{"compound": "cubic ZrIn2Br6", "space_group": "Fm-3m, cubic", "method": "optB86b-vdW", "volume per atom [Å³/atom]": 32}
{"compound": "orthorhombic CdCaBaP2", "space_group": "Cmc21, orthorhombic", "method": "HSE06", "volume per atom [Å³/atom]": 27}
{"compound": "trigonal TiP2O6", "space_group": "P-31c, trigonal", "method": "r2SCAN+rVV10", "theoretical minimum direct energy gap [eV]": 2.86}
{"compound": "tetragonal Cu2CaGeSe4", "space_group": "I-42m, tetragonal", "method": "PBE", "volume per atom [Å³/atom]": 25}
{"compound": "rhombohedral TaGaO3", "space_group": "R3m, rhombohedral", "method": "r2SCAN", "theoretical minimum direct energy gap [eV]": 1.78}
{"compound": "cubic BeF2", "space_group": "I-43m, cubic", "method": "HSE06", "theoretical band gap [eV]": 10.3}
{"compound": "cubic PH3", "space_group": "P213, cubic", "method": "r2SCAN+D4", "calculated density [g/cc]": 1.02, "energy relative to the most stable decomposition products [meV per atom]": -19, "measured": "PH3 (phase not stated): density 0.896 g/cm³ (103 K)"}
{"compound": "cubic Ir2EuB", "space_group": "Fd-3m, cubic", "method": "r2SCAN", "site magnetic moment (max.) [Bohr magnetons]": 6.57, "μ_0M_s [T]": 1.09, "magnitude of the spin polarisation of the Fermi-level density of states [%]": 32, "energy by which FM order is favored over the best competing order [meV per magnetic atom]": 4}